Relaxed structures from a DFT study of the reaction O-H* + O-Sn(NMe2)3* → (O)2Sn(NMe2)2* + HNMe2 (later ligand exchange; following O-H* + Sn(NMe2)4 → O-Sn(NMe2)3* + HNMe2; the grafted Sn is bonded to one O of the surface) on Si(100)-(2×1), with one OH and one H on each dimer, and every OH on the same side of the row

They can include metastable forms, forms that only their symmetry keeps from distorting, and reference structures, such as a clean host or a free molecule. Many lattices were held, and may come from another functional. Learned potentials proposed many of the starting structures, and made any amorphous part.

A slab (6 C, 41 H, 3 N, 4 O, 56 Si and 1 Sn atoms), relaxed in r2SCAN+rVV10 with the first 32 atoms held:
111
Lattice="10.8715 0 0 0 10.8715 0 0 0 27.5" pbc="T T F"
H 0.806 0.806 6.005
H 6.239 0.804 6
H 1.912 1.912 6.005
H 7.35 1.914 6
H 3.524 3.524 6.005
H 8.957 3.522 6
H 4.63 4.63 6.005
H 10.068 4.632 6
H 0.804 6.239 6
H 6.242 6.242 6.005
H 7.348 7.348 6.005
H 1.914 7.35 6
H 3.522 8.957 6
H 8.959 8.959 6.005
H 4.632 10.068 6
H 10.066 10.066 6.005
Si 0 0 6.928
Si 5.436 0 6.928
Si 2.718 2.718 6.928
Si 8.154 2.718 6.928
Si 0 5.436 6.928
Si 5.436 5.436 6.928
Si 2.718 8.154 6.928
Si 8.154 8.154 6.928
Si 4.077 1.359 8.287
Si 9.513 1.359 8.287
Si 1.359 4.077 8.287
Si 6.795 4.077 8.287
Si 4.077 6.795 8.287
Si 9.513 6.795 8.287
Si 1.359 9.513 8.287
Si 6.795 9.513 8.287
Si 8.13 0.02 9.644
Si 5.46 2.688 9.639
Si 10.85 2.742 9.641
Si 8.178 5.417 9.64
Si 2.693 5.459 9.64
Si 0.013 8.137 9.645
Si 5.415 8.177 9.642
Si 2.743 10.85 9.64
Si 1.363 1.361 10.914
Si 4.077 4.07 10.906
Si 6.802 6.8 10.918
Si 9.498 9.51 10.934
Si 6.792 1.349 11.081
Si 9.513 4.079 11.073
Si 1.356 6.799 11.071
Si 4.081 9.517 11.077
Si 2.732 2.71 12.235
Si 5.452 5.416 12.21
Si 0.011 10.868 12.228
Si 8.144 8.149 12.27
Si 8.159 2.71 12.462
Si 0.003 5.439 12.47
Si 2.723 8.153 12.462
Si 5.444 10.856 12.494
Si 9.589 1.287 13.704
Si 4.013 1.422 13.73
Si 1.437 4.01 13.706
Si 6.732 4.135 13.704
Si 4.162 6.71 13.672
Si 9.448 6.853 13.737
Si 1.295 9.579 13.713
Si 6.85 9.424 13.782
Si 2.194 0.514 14.92
Si 0.495 2.232 14.927
Si 4.935 3.229 14.923
Si 3.226 4.947 14.919
Si 7.65 5.916 14.93
Si 10.372 8.663 14.926
Si 5.903 7.596 14.983
Si 8.668 10.386 14.951
H 2.511 0.16 16.337
H 5.304 2.882 16.332
H 8.008 5.5 16.322
H 10.762 8.319 16.33
O 8.308 0.061 16.452
O 0.044 2.672 16.471
O 2.761 5.395 16.458
O 5.315 7.819 16.506
H 5.549 0.251 16.79
H 3.329 6.073 16.847
H 0.578 3.373 16.861
H 5.739 8.499 17.128
H 4.187 10.259 17.516
H 8.669 2.354 17.646
C 5.162 10.712 17.727
H 9.468 7.097 17.842
H 7.763 7.369 18.238
N 6.07 9.683 18.244
Sn 8.03 10.349 18.306
H 5.006 0.671 18.433
C 8.783 7.452 18.627
C 8.311 2.431 18.674
H 7.276 2.815 18.663
H 0.307 8.722 18.714
N 9.076 8.809 19.048
H 8.937 3.175 19.186
H 4.622 8.588 19.3
N 8.434 1.15 19.357
H 8.872 6.763 19.481
C 10.446 8.994 19.491
C 5.564 9.117 19.495
H 10.619 10.034 19.777
H 6.278 8.398 19.905
H 5.365 9.885 20.258
H 10.643 8.361 20.368
C 7.945 1.192 20.723
H 6.888 1.505 20.801
H 8.047 0.213 21.202
H 8.539 1.909 21.308

A slab (6 C, 41 H, 3 N, 4 O, 56 Si and 1 Sn atoms), relaxed in r2SCAN+rVV10 with the first 32 atoms held:
111
Lattice="10.8715 0 0 0 10.8715 0 0 0 27.5" pbc="T T F"
H 0.806 0.806 6.005
H 6.239 0.804 6
H 1.912 1.912 6.005
H 7.35 1.914 6
H 3.524 3.524 6.005
H 8.957 3.522 6
H 4.63 4.63 6.005
H 10.068 4.632 6
H 0.804 6.239 6
H 6.242 6.242 6.005
H 7.348 7.348 6.005
H 1.914 7.35 6
H 3.522 8.957 6
H 8.959 8.959 6.005
H 4.632 10.068 6
H 10.066 10.066 6.005
Si 0 0 6.928
Si 5.436 0 6.928
Si 2.718 2.718 6.928
Si 8.154 2.718 6.928
Si 0 5.436 6.928
Si 5.436 5.436 6.928
Si 2.718 8.154 6.928
Si 8.154 8.154 6.928
Si 4.077 1.359 8.287
Si 9.513 1.359 8.287
Si 1.359 4.077 8.287
Si 6.795 4.077 8.287
Si 4.077 6.795 8.287
Si 9.513 6.795 8.287
Si 1.359 9.513 8.287
Si 6.795 9.513 8.287
Si 8.13 0.02 9.644
Si 5.46 2.688 9.64
Si 10.85 2.742 9.641
Si 8.178 5.417 9.64
Si 2.693 5.458 9.64
Si 0.013 8.136 9.645
Si 5.415 8.178 9.642
Si 2.743 10.851 9.64
Si 1.363 1.362 10.915
Si 4.076 4.07 10.907
Si 6.801 6.801 10.918
Si 9.499 9.51 10.933
Si 6.792 1.35 11.081
Si 9.513 4.08 11.074
Si 1.356 6.798 11.071
Si 4.081 9.517 11.077
Si 2.732 2.71 12.237
Si 5.45 5.417 12.21
Si 0.01 10.869 12.227
Si 8.144 8.149 12.269
Si 8.159 2.711 12.463
Si 0.003 5.438 12.472
Si 2.723 8.152 12.462
Si 5.445 10.856 12.493
Si 9.59 1.289 13.705
Si 4.014 1.421 13.731
Si 1.437 4.009 13.71
Si 6.73 4.136 13.703
Si 4.162 6.711 13.675
Si 9.447 6.853 13.737
Si 1.294 9.579 13.71
Si 6.852 9.425 13.78
Si 2.196 0.512 14.92
Si 0.495 2.228 14.93
Si 4.935 3.229 14.924
Si 3.227 4.946 14.92
Si 7.647 5.917 14.929
Si 10.372 8.664 14.925
Si 5.903 7.601 14.984
Si 8.668 10.389 14.952
H 2.518 0.151 16.334
H 5.308 2.883 16.332
H 8.006 5.492 16.317
H 10.766 8.316 16.326
O 8.303 0.063 16.453
O 0.038 2.66 16.473
O 2.763 5.394 16.46
O 5.318 7.833 16.508
H 5.569 0.265 16.801
H 3.328 6.075 16.848
H 0.601 3.323 16.889
H 5.743 8.512 17.128
H 4.205 10.306 17.563
H 8.619 2.353 17.709
C 5.193 10.74 17.75
H 9.434 7.03 17.786
H 7.735 7.35 18.175
N 6.093 9.697 18.254
Sn 8.068 10.319 18.304
H 5.069 0.706 18.454
C 8.755 7.397 18.57
H 0.309 8.609 18.628
C 8.401 2.387 18.777
H 7.384 2.79 18.923
N 9.087 8.742 19.005
H 9.108 3.095 19.233
H 4.633 8.641 19.334
N 8.581 1.073 19.377
H 8.817 6.697 19.417
C 10.47 8.886 19.423
C 5.594 9.141 19.513
H 10.675 9.917 19.723
H 6.295 8.401 19.907
H 10.668 8.232 20.285
H 5.432 9.912 20.282
C 8.298 1.052 20.8
H 7.27 1.372 21.048
H 8.451 0.049 21.21
H 8.984 1.732 21.326

A slab (6 C, 41 H, 3 N, 4 O, 56 Si and 1 Sn atoms), relaxed in r2SCAN+rVV10 with the first 32 atoms held:
111
Lattice="10.8715 0 0 0 10.8715 0 0 0 27.5" pbc="T T F"
H 0.806 0.806 6.006
H 6.239 0.804 6
H 1.912 1.912 6.006
H 7.35 1.914 6
H 3.524 3.524 6.006
H 8.957 3.522 6
H 4.63 4.63 6.006
H 10.068 4.632 6
H 0.804 6.239 6
H 6.242 6.242 6.006
H 7.348 7.348 6.006
H 1.914 7.35 6
H 3.522 8.957 6
H 8.959 8.959 6.006
H 4.632 10.068 6
H 10.066 10.066 6.006
Si 0 0 6.928
Si 5.436 0 6.928
Si 2.718 2.718 6.928
Si 8.154 2.718 6.928
Si 0 5.436 6.928
Si 5.436 5.436 6.928
Si 2.718 8.154 6.928
Si 8.154 8.154 6.928
Si 4.077 1.359 8.287
Si 9.513 1.359 8.287
Si 1.359 4.077 8.287
Si 6.795 4.077 8.287
Si 4.077 6.795 8.287
Si 9.513 6.795 8.287
Si 1.359 9.513 8.287
Si 6.795 9.513 8.287
Si 8.13 0.019 9.644
Si 5.461 2.688 9.639
Si 10.85 2.742 9.641
Si 8.178 5.418 9.641
Si 2.693 5.459 9.64
Si 0.013 8.138 9.646
Si 5.415 8.178 9.643
Si 2.744 10.851 9.641
Si 1.362 1.361 10.915
Si 4.076 4.07 10.904
Si 6.802 6.803 10.92
Si 9.498 9.511 10.936
Si 6.791 1.348 11.082
Si 9.513 4.079 11.074
Si 1.356 6.8 11.071
Si 4.082 9.517 11.079
Si 2.733 2.71 12.235
Si 5.449 5.417 12.208
Si 0.01 10.869 12.231
Si 8.144 8.152 12.275
Si 8.159 2.708 12.461
Si 0.003 5.44 12.469
Si 2.723 8.154 12.463
Si 5.445 10.855 12.498
Si 9.589 1.288 13.708
Si 4.011 1.422 13.732
Si 1.438 4.011 13.703
Si 6.729 4.133 13.698
Si 4.162 6.711 13.673
Si 9.448 6.852 13.738
Si 1.294 9.58 13.715
Si 6.853 9.428 13.792
Si 2.19 0.518 14.923
Si 0.492 2.238 14.928
Si 4.934 3.23 14.921
Si 3.227 4.947 14.917
Si 7.649 5.909 14.925
Si 10.373 8.661 14.929
Si 5.906 7.595 14.984
Si 8.674 10.39 14.965
H 2.508 0.162 16.339
H 5.309 2.886 16.329
H 8.002 5.478 16.311
H 10.765 8.315 16.332
O 8.337 0.063 16.473
O 0.035 2.689 16.466
O 2.76 5.394 16.457
O 5.324 7.817 16.51
H 5.642 0.251 16.728
H 3.325 6.074 16.846
H 0.584 3.375 16.862
H 5.751 8.502 17.124
H 4.244 10.305 17.443
C 5.225 10.741 17.664
H 8.715 2.33 17.833
H 9.386 6.99 17.751
H 7.689 7.313 18.146
N 6.099 9.703 18.221
H 5.072 0.718 18.349
Sn 8.083 10.286 18.312
C 8.708 7.344 18.542
H 0.277 8.493 18.692
C 8.533 2.325 18.909
N 9.05 8.674 19.01
H 7.547 2.778 19.109
H 4.599 8.684 19.281
N 8.654 0.978 19.442
H 9.294 2.969 19.373
H 8.766 6.624 19.373
C 10.423 8.783 19.468
C 5.56 9.177 19.476
H 10.644 9.808 19.778
H 6.242 8.437 19.902
H 5.385 9.963 20.227
H 10.581 8.123 20.333
C 8.432 0.904 20.874
H 7.445 1.293 21.18
H 8.516 10.744 21.228
H 9.192 1.499 21.4

A slab (6 C, 41 H, 3 N, 4 O, 56 Si and 1 Sn atoms), relaxed in r2SCAN+rVV10 with the first 32 atoms held:
111
Lattice="10.8715 0 0 0 10.8715 0 0 0 27.5" pbc="T T F"
H 0.806 0.806 6.005
H 6.239 0.804 6
H 1.912 1.912 6.005
H 7.35 1.914 6
H 3.524 3.524 6.005
H 8.957 3.522 6
H 4.63 4.63 6.005
H 10.068 4.632 6
H 0.804 6.239 6
H 6.242 6.242 6.005
H 7.348 7.348 6.005
H 1.914 7.35 6
H 3.522 8.957 6
H 8.959 8.959 6.005
H 4.632 10.068 6
H 10.066 10.066 6.005
Si 0 0 6.928
Si 5.436 0 6.928
Si 2.718 2.718 6.928
Si 8.154 2.718 6.928
Si 0 5.436 6.928
Si 5.436 5.436 6.928
Si 2.718 8.154 6.928
Si 8.154 8.154 6.928
Si 4.077 1.359 8.287
Si 9.513 1.359 8.287
Si 1.359 4.077 8.287
Si 6.795 4.077 8.287
Si 4.077 6.795 8.287
Si 9.513 6.795 8.287
Si 1.359 9.513 8.287
Si 6.795 9.513 8.287
Si 8.133 0.026 9.642
Si 5.463 2.703 9.642
Si 10.846 2.739 9.642
Si 8.169 5.408 9.641
Si 2.697 5.46 9.642
Si 0.026 8.138 9.643
Si 5.411 8.174 9.642
Si 2.734 10.843 9.64
Si 1.348 1.348 10.916
Si 4.087 4.088 10.921
Si 6.78 6.78 10.918
Si 9.523 9.527 10.919
Si 6.805 1.371 11.076
Si 9.504 4.07 11.077
Si 1.363 6.799 11.076
Si 4.068 9.505 11.075
Si 2.743 2.691 12.2
Si 8.175 8.128 12.194
Si 10.865 0.011 12.274
Si 5.424 5.444 12.278
Si 5.439 0.001 12.442
Si 8.162 2.716 12.502
Si 0.003 5.427 12.453
Si 2.722 8.144 12.493
Si 1.448 3.983 13.647
Si 6.873 9.426 13.632
Si 4.022 1.419 13.704
Si 6.726 4.148 13.748
Si 9.449 6.855 13.701
Si 1.296 9.58 13.734
Si 9.587 1.303 13.796
Si 4.131 6.729 13.795
Si 2.237 0.502 14.928
Si 4.916 3.218 14.934
Si 7.643 5.974 14.922
Si 5.952 7.7 14.94
Si 10.358 8.653 14.913
Si 8.613 10.33 14.923
Si 0.56 2.251 14.966
Si 3.173 4.902 14.954
H 2.64 0.146 16.324
H 5.262 2.825 16.337
H 8.02 5.673 16.337
H 10.687 8.271 16.323
O 7.984 10.577 16.428
O 0.335 2.849 16.491
O 2.615 5.234 16.484
O 5.578 8.212 16.477
H 7.881 2.469 16.591
H 1.896 4.645 16.754
H 6.194 8.866 16.831
H 10.518 2.405 17.082
H 8.688 3.873 17.304
C 8.239 2.9 17.531
H 5.704 0.127 17.63
H 1.043 9.571 17.871
N 9.255 2.03 18.134
H 7.372 3.072 18.186
Sn 8.626 0.066 18.261
H 0.737 0.387 18.313
H 10.323 7.821 18.607
C 5.658 0.008 18.716
C 0.656 10.226 18.665
H 4.886 10.128 18.933
N 10.158 9.901 19.029
H 5.326 0.966 19.148
H 10.241 3.547 19.201
N 6.941 10.44 19.246
C 9.742 2.59 19.398
C 9.981 8.507 19.397
H 1.315 10.113 19.538
H 8.93 8.289 19.603
H 10.469 1.916 19.858
H 8.933 2.778 20.12
H 10.56 8.283 20.304
C 6.952 10.354 20.695
H 6.237 9.59 21.031
H 7.942 10.066 21.059
H 6.671 0.431 21.183

A slab (6 C, 41 H, 3 N, 4 O, 56 Si and 1 Sn atoms), relaxed in r2SCAN+rVV10 with the first 32 atoms held:
111
Lattice="10.8715 0 0 0 10.8715 0 0 0 27.5" pbc="T T F"
H 0.806 0.806 6.005
H 6.239 0.804 6
H 1.912 1.912 6.005
H 7.35 1.914 6
H 3.524 3.524 6.005
H 8.957 3.522 6
H 4.63 4.63 6.005
H 10.068 4.632 6
H 0.804 6.239 6
H 6.242 6.242 6.005
H 7.348 7.348 6.005
H 1.914 7.35 6
H 3.522 8.957 6
H 8.959 8.959 6.005
H 4.632 10.068 6
H 10.066 10.066 6.005
Si 0 0 6.928
Si 5.436 0 6.928
Si 2.718 2.718 6.928
Si 8.154 2.718 6.928
Si 0 5.436 6.928
Si 5.436 5.436 6.928
Si 2.718 8.154 6.928
Si 8.154 8.154 6.928
Si 4.077 1.359 8.287
Si 9.513 1.359 8.287
Si 1.359 4.077 8.287
Si 6.795 4.077 8.287
Si 4.077 6.795 8.287
Si 9.513 6.795 8.287
Si 1.359 9.513 8.287
Si 6.795 9.513 8.287
Si 8.134 0.024 9.644
Si 5.466 2.692 9.638
Si 10.847 2.74 9.643
Si 8.176 5.41 9.641
Si 2.695 5.46 9.639
Si 0.015 8.141 9.645
Si 5.412 8.175 9.64
Si 2.736 10.849 9.64
Si 1.351 1.353 10.92
Si 4.083 4.074 10.902
Si 6.794 6.791 10.913
Si 9.512 9.525 10.936
Si 6.807 1.362 11.082
Si 9.508 4.072 11.08
Si 1.353 6.797 11.069
Si 4.074 9.513 11.071
Si 2.736 2.704 12.21
Si 5.447 5.416 12.228
Si 8.154 8.143 12.232
Si 0.003 0.008 12.272
Si 8.171 2.708 12.499
Si 0.002 5.431 12.463
Si 2.714 8.151 12.464
Si 5.444 10.866 12.461
Si 4.02 1.425 13.7
Si 1.443 3.993 13.675
Si 6.733 4.142 13.732
Si 4.146 6.715 13.69
Si 9.447 6.859 13.715
Si 6.859 9.434 13.71
Si 1.304 9.578 13.735
Si 9.601 1.3 13.789
Si 2.242 0.505 14.925
Si 4.923 3.222 14.922
Si 3.21 4.935 14.911
Si 7.637 5.962 14.921
Si 5.912 7.652 14.926
Si 10.366 8.655 14.925
Si 0.558 2.25 14.986
Si 8.634 10.35 14.957
H 2.669 0.144 16.312
H 5.263 2.848 16.331
H 7.99 5.649 16.338
H 10.715 8.267 16.329
O 2.774 5.424 16.448
O 0.335 2.831 16.51
O 5.441 8.066 16.471
O 8.082 10.689 16.463
H 7.903 2.493 16.681
H 4.704 7.542 16.806
H 2.105 4.859 16.857
H 10.511 2.413 17.124
H 8.666 3.905 17.426
C 8.255 2.911 17.629
H 1.159 9.673 17.803
H 5.796 10.686 17.787
H 0.834 0.492 18.219
N 9.309 2.061 18.195
Sn 8.732 0.08 18.301
H 7.391 3.026 18.301
H 10.512 7.905 18.648
C 0.797 10.339 18.6
C 5.799 10.428 18.848
H 5.466 9.383 18.925
N 10.331 9.991 19.048
H 10.227 3.601 19.286
H 5.061 0.19 19.363
C 10.211 8.601 19.447
H 1.506 10.267 19.438
N 7.116 10.616 19.426
C 9.79 2.61 19.464
H 9.183 8.366 19.733
H 10.566 1.967 19.887
H 8.987 2.725 20.208
H 10.856 8.406 20.316
C 7.218 10.21 20.809
H 6.959 9.148 20.953
H 8.234 10.361 21.188
H 6.536 10.801 21.44

A slab (6 C, 41 H, 3 N, 4 O, 56 Si and 1 Sn atoms), relaxed in r2SCAN+rVV10 with the first 32 atoms held:
111
Lattice="10.8715 0 0 0 10.8715 0 0 0 27.5" pbc="T T F"
H 0.806 0.806 6.005
H 6.239 0.804 6
H 1.912 1.912 6.005
H 7.35 1.914 6
H 3.524 3.524 6.005
H 8.957 3.522 6
H 4.63 4.63 6.005
H 10.068 4.632 6
H 0.804 6.239 6
H 6.242 6.242 6.005
H 7.348 7.348 6.005
H 1.914 7.35 6
H 3.522 8.957 6
H 8.959 8.959 6.005
H 4.632 10.068 6
H 10.066 10.066 6.005
Si 0 0 6.928
Si 5.436 0 6.928
Si 2.718 2.718 6.928
Si 8.154 2.718 6.928
Si 0 5.436 6.928
Si 5.436 5.436 6.928
Si 2.718 8.154 6.928
Si 8.154 8.154 6.928
Si 4.077 1.359 8.287
Si 9.513 1.359 8.287
Si 1.359 4.077 8.287
Si 6.795 4.077 8.287
Si 4.077 6.795 8.287
Si 9.513 6.795 8.287
Si 1.359 9.513 8.287
Si 6.795 9.513 8.287
Si 8.128 0.023 9.64
Si 5.448 2.694 9.646
Si 10.845 2.746 9.638
Si 8.175 5.427 9.645
Si 2.696 5.456 9.643
Si 0.017 8.121 9.64
Si 5.417 8.175 9.643
Si 2.753 10.852 9.636
Si 1.371 1.368 10.896
Si 4.062 4.07 10.931
Si 6.802 6.811 10.935
Si 9.498 9.497 10.908
Si 6.787 1.355 11.076
Si 9.511 4.088 11.073
Si 1.354 6.782 11.078
Si 4.09 9.517 11.077
Si 5.46 5.411 12.226
Si 0.039 10.834 12.166
Si 2.688 2.725 12.263
Si 8.14 8.181 12.282
Si 8.157 2.716 12.45
Si 2.726 8.146 12.447
Si 0.001 5.424 12.494
Si 5.449 10.865 12.497
Si 9.628 1.268 13.589
Si 3.987 1.416 13.706
Si 6.736 4.128 13.738
Si 4.17 6.726 13.669
Si 9.448 6.872 13.725
Si 1.303 9.569 13.688
Si 1.391 3.989 13.799
Si 6.878 9.479 13.825
Si 2.211 0.476 14.923
Si 4.894 3.219 14.905
Si 3.233 4.97 14.911
Si 7.651 5.948 14.928
Si 10.387 8.669 14.92
Si 0.437 2.144 14.985
Si 5.915 7.643 14.967
Si 8.745 10.451 14.952
H 2.656 0.02 16.269
H 5.174 2.854 16.328
H 8.045 5.591 16.331
H 10.776 8.303 16.319
O 8.542 0.198 16.456
O 10.676 2.414 16.472
O 2.959 5.563 16.46
O 5.407 7.998 16.511
H 7.325 2.836 16.844
H 4.657 7.466 16.806
H 2.397 5.016 17.018
H 9.378 3.722 17.537
Sn 9.721 1.103 17.785
C 7.439 3.146 17.883
H 1.747 2.121 18.032
H 6.99 4.136 18.01
N 8.87 3.164 18.224
H 6.93 10.647 18.186
N 0.661 0.354 18.318
H 2.735 0.687 18.333
H 6.939 2.421 18.529
H 1.549 9.338 18.527
C 1.8 1.194 18.61
H 10.674 9.374 18.814
C 0.731 9.933 18.963
H 7.609 9.407 19.244
C 7.377 10.484 19.166
N 8.542 0.452 19.356
C 9.114 3.663 19.583
H 1.874 1.448 19.683
H 8.69 4.665 19.709
H 10.188 3.7 19.778
H 6.619 10.706 19.936
H 0.912 10.005 20.049
H 8.643 2.978 20.29
C 9.146 0.256 20.652
H 10.08 0.821 20.744
H 9.385 10.07 20.864
H 8.472 0.595 21.457

A slab (6 C, 41 H, 3 N, 4 O, 56 Si and 1 Sn atoms), relaxed in r2SCAN+rVV10 with the first 32 atoms held:
111
Lattice="10.8715 0 0 0 10.8715 0 0 0 27.5" pbc="T T F"
H 0.806 0.806 6.005
H 6.239 0.804 6
H 1.912 1.912 6.005
H 7.35 1.914 6
H 3.524 3.524 6.005
H 8.957 3.522 6
H 4.63 4.63 6.005
H 10.068 4.632 6
H 0.804 6.239 6
H 6.242 6.242 6.005
H 7.348 7.348 6.005
H 1.914 7.35 6
H 3.522 8.957 6
H 8.959 8.959 6.005
H 4.632 10.068 6
H 10.066 10.066 6.005
Si 0 0 6.928
Si 5.436 0 6.928
Si 2.718 2.718 6.928
Si 8.154 2.718 6.928
Si 0 5.436 6.928
Si 5.436 5.436 6.928
Si 2.718 8.154 6.928
Si 8.154 8.154 6.928
Si 4.077 1.359 8.287
Si 9.513 1.359 8.287
Si 1.359 4.077 8.287
Si 6.795 4.077 8.287
Si 4.077 6.795 8.287
Si 9.513 6.795 8.287
Si 1.359 9.513 8.287
Si 6.795 9.513 8.287
Si 8.13 0.024 9.642
Si 5.455 2.703 9.647
Si 10.848 2.742 9.639
Si 8.17 5.413 9.637
Si 2.698 5.457 9.646
Si 0.026 8.131 9.645
Si 5.411 8.175 9.642
Si 2.744 10.843 9.634
Si 1.368 1.357 10.899
Si 4.08 4.085 10.937
Si 6.78 6.781 10.917
Si 9.513 9.514 10.916
Si 6.794 1.364 11.076
Si 9.508 4.082 11.069
Si 1.366 6.794 11.084
Si 4.07 9.506 11.077
Si 0.022 0.002 12.219
Si 2.729 2.695 12.23
Si 8.159 8.127 12.211
Si 5.43 5.443 12.278
Si 8.156 2.727 12.47
Si 0.003 5.427 12.469
Si 2.731 8.142 12.495
Si 5.433 10.865 12.459
Si 9.611 1.308 13.689
Si 4.015 1.416 13.727
Si 1.433 3.986 13.697
Si 6.733 4.147 13.744
Si 9.446 6.858 13.712
Si 6.859 9.417 13.668
Si 1.294 9.582 13.713
Si 4.151 6.733 13.797
Si 8.634 10.392 14.844
Si 2.212 0.498 14.933
Si 4.925 3.221 14.938
Si 7.658 5.954 14.943
Si 10.351 8.675 14.9
Si 0.512 2.223 14.968
Si 3.19 4.915 14.963
Si 5.957 7.68 15.001
O 8.077 0.048 16.286
H 2.576 0.125 16.337
H 5.28 2.848 16.345
H 8.047 5.596 16.344
H 10.719 8.304 16.299
O 0.192 2.755 16.51
O 2.678 5.283 16.503
O 5.518 8.095 16.54
H 1.964 4.712 16.813
H 7.875 2.553 16.95
H 5.648 0.357 17.101
H 10.478 2.23 17.102
H 6.087 8.669 17.091
H 8.832 3.762 17.814
C 8.254 2.838 17.935
H 4.512 10.221 18.003
C 5.411 10.842 18.095
H 0.902 9.15 18.213
Sn 8.386 10.757 18.209
H 10.086 7.411 18.31
N 9.134 1.787 18.463
H 7.4 3.057 18.595
N 6.515 10.012 18.593
H 0.478 10.815 18.626
H 8.422 7.817 18.743
H 5.176 0.815 18.761
N 9.765 9.439 18.787
C 0.3 9.769 18.894
C 9.469 8.033 18.975
H 10.299 3.027 19.686
C 9.65 2.146 19.781
H 5.37 8.782 19.838
C 6.218 9.475 19.915
H 0.678 9.61 19.917
H 9.663 7.712 20.011
H 10.248 1.332 20.198
H 7.072 8.918 20.31
H 8.856 2.398 20.501
H 5.946 10.254 20.644

A slab (4 C, 34 H, 2 N, 4 O, 56 Si and 1 Sn atoms), relaxed in r2SCAN+rVV10 with the first 32 atoms held:
101
Lattice="10.8715 0 0 0 10.8715 0 0 0 27.5" pbc="T T F"
H 0.806 0.806 6.005
H 6.239 0.804 6
H 1.912 1.912 6.005
H 7.35 1.914 6
H 3.524 3.524 6.005
H 8.957 3.522 6
H 4.63 4.63 6.005
H 10.068 4.632 6
H 0.804 6.239 6
H 6.242 6.242 6.005
H 7.348 7.348 6.005
H 1.914 7.35 6
H 3.522 8.957 6
H 8.959 8.959 6.005
H 4.632 10.068 6
H 10.066 10.066 6.005
Si 0 0 6.928
Si 5.436 0 6.928
Si 2.718 2.718 6.928
Si 8.154 2.718 6.928
Si 0 5.436 6.928
Si 5.436 5.436 6.928
Si 2.718 8.154 6.928
Si 8.154 8.154 6.928
Si 4.077 1.359 8.287
Si 9.513 1.359 8.287
Si 1.359 4.077 8.287
Si 6.795 4.077 8.287
Si 4.077 6.795 8.287
Si 9.513 6.795 8.287
Si 1.359 9.513 8.287
Si 6.795 9.513 8.287
Si 8.13 0.026 9.641
Si 5.46 2.704 9.642
Si 10.847 2.74 9.642
Si 8.171 5.407 9.642
Si 2.697 5.459 9.642
Si 0.029 8.135 9.639
Si 5.412 8.175 9.641
Si 2.733 10.846 9.644
Si 1.347 1.354 10.922
Si 4.085 4.089 10.924
Si 6.784 6.784 10.916
Si 9.522 9.522 10.909
Si 6.798 1.369 11.075
Si 9.505 4.067 11.079
Si 1.364 6.797 11.076
Si 4.072 9.507 11.075
Si 2.744 2.693 12.215
Si 8.188 8.123 12.195
Si 10.856 0.008 12.262
Si 5.427 5.448 12.271
Si 5.44 0 12.451
Si 8.153 2.713 12.498
Si 0.004 5.427 12.456
Si 2.726 8.145 12.487
Si 6.889 9.423 13.628
Si 4.023 1.419 13.723
Si 1.45 3.995 13.663
Si 6.722 4.15 13.739
Si 9.453 6.849 13.711
Si 1.292 9.581 13.713
Si 9.564 1.285 13.788
Si 4.14 6.734 13.789
Si 2.219 0.5 14.922
Si 0.536 2.239 14.925
Si 4.926 3.219 14.942
Si 7.65 5.954 14.933
Si 5.965 7.701 14.945
Si 10.378 8.644 14.915
Si 3.191 4.912 14.959
Si 8.623 10.315 14.959
H 2.571 0.141 16.327
H 5.29 2.845 16.34
H 8.032 5.604 16.338
H 10.764 8.264 16.307
O 0.256 2.85 16.461
O 2.678 5.295 16.492
O 5.656 8.275 16.459
O 8.102 10.59 16.508
H 1.958 4.737 16.814
H 10.615 2.29 17.053
Sn 6.721 9.58 17.512
N 5.352 0.077 18.067
H 3.793 9.537 18.146
H 9.346 7.44 18.229
H 6.767 1.619 18.275
H 9.605 9.18 18.462
H 3.352 0.307 18.636
H 5.115 2.046 18.73
C 4.145 10.42 18.687
C 5.865 1.246 18.768
H 7.084 6.487 18.784
C 9.096 8.303 18.867
N 7.666 8.543 18.974
C 6.944 7.364 19.435
H 5.87 7.564 19.497
H 6.095 1.053 19.829
H 4.281 10.155 19.75
H 9.505 8.105 19.868
H 7.292 7.096 20.442
